Computed values

Si(100)-(2×1):Cl with one Cl per dimer atom, etch step (*Si)2(*SiCl)SiCl + HF(g) → (*Si)2(*SiCl)SiF + HCl(g) (HF replacing Cl), 1.18 nm² cell by r2SCAN+rVV10 => Si-F distance at the transition state (a bond that the reaction forms) 1.89 Å, Cl-H distance at the transition state (a bond that the reaction forms) 1.46 Å, fluorine–hydrogen separation in the transition state for the bond that breaks 1.24 Å, silicon–chlorine separation in the transition state for the bond that breaks 2.45 Å, TS imaginary frequency (lower bound) 572 cm-1
amorphous SiO2 with 4.1 F per nm², etch step (*O)SiF3 + HF(g) + NH3(g) → *OH + NH3(g) + SiF4(g) (HF breaking the last Si-O back bond, with NH3 as the proton's relay; once the site has reacted with 1 HF), at the Si that starts bonded to F at 1.56, F at 1.57, F at 1.57 and O at 1.61 Å, whose 1.61 Å bond breaks, 1.45 nm² cell by r2SCAN+rVV10 (remark: one patch of a glass that a learned potential made; one site of one small amorphous model; the saddle covers only a later part of the step; the surface is metastable, as it has a lower form) => Si-F distance at the transition state (a bond that the reaction forms) 1.59 Å, N-H distance at the transition state (a bond that the reaction forms) 1.02 Å, O-H distance at the transition state (a bond that the reaction forms) 1.37 Å, fluorine–hydrogen separation in the transition state for the bond that breaks 2.45 Å, nitrogen–hydrogen separation in the transition state for the bond that breaks 1.16 Å, silicon–oxygen separation in the transition state for the bond that breaks 2.37 Å
β-phase Si3N4 (0001) surface functionalized with NH2 at 6.0 groups/nm² and NH at 6.0 groups/nm², etch step (*N)2(*NH)Si(OCH3) + HF(g) + H2O(g) → (*N)2(*NH)SiF + CH3OH(g) + H2O(g) (HF replacing OCH3, with H2O as the proton's relay), 1.50 nm² cell by r2SCAN+rVV10 => Si-F distance at the transition state (a bond that the reaction forms) 1.73 Å, O-H distance at the transition state (a bond that the reaction forms, shorter of two) 0.97 Å, O-H distance at the transition state (a bond that the reaction forms, longer of two) 1.02 Å, fluorine–hydrogen separation in the transition state for the bond that breaks 2.35 Å, oxygen–hydrogen separation in the transition state for the bond that breaks 1.58 Å, silicon–oxygen separation in the transition state for the bond that breaks 2.23 Å
amorphous Si2N2O with 1.7 × 10¹⁴ NH2/cm², 3.4 × 10¹⁴ OH/cm² and 3.4 × 10¹⁴ NH/cm², etch step (*NH)2(*O)SiF + HF(g) → (*NH)2SiF2 + *OH (HF breaking the Si-O back bond), at the Si that starts bonded to F at 1.59, O at 1.64, N at 1.69 and N at 1.71 Å, whose 1.64 Å bond breaks, 1.18 nm² cell by r2SCAN+rVV10 (remark: one patch of a glass that a learned potential made; one site of one small amorphous model; the surface is metastable, as it has a lower form) => Si-F distance at the transition state (a bond that the reaction forms) 2.00 Å, O-H distance at the transition state (a bond that the reaction forms) 1.07 Å, fluorine–hydrogen separation in the transition state for the bond that breaks 1.37 Å, silicon–oxygen separation in the transition state for the bond that breaks 1.84 Å, TS imaginary frequency (lower bound) 421 cm-1
Si0.5Ge0.5(100)-(2×1), with one F on each dimer atom, etch step (*Ge)SiF3 + *Ge-F → *Ge + *Ge + SiF4(g) (SiF4 leaving, with a neighbour's F; once the site has reacted with 2 F2), at a site where one Si atom starts bonded to F at 1.56, F at 1.59, F at 1.59, Ge at 2.36 Å, 1.22 nm² cell by r2SCAN+rVV10 (remark: one random arrangement of the alloy) => Si-F separation at the saddle point (bond formed in the reaction) 1.71 Å, germanium-fluorine distance in the transition-state geometry, for the bond that breaks 2.08 Å, silicon-germanium distance in the transition-state geometry, for the bond that breaks 2.66 Å, lower bound on the magnitude of the transition-state imaginary frequency 66 cm-1